Computed values

At the r²SCAN+rVV10 level, H2O adsorbed on a full inhibitor layer of butanethiol (bound by BuSH → C4H9S* + ½ H2; 5.4 per nm²) on bare Pt(111) (1.67 nm² cell) (remark: the reference surface relaxed to a lower form) shows a shortest H–S distance between the molecule and the surface (H in the molecule, S in the surface) of 2.40 Å and a Q_Bader(adsorbate) of -0.05 e.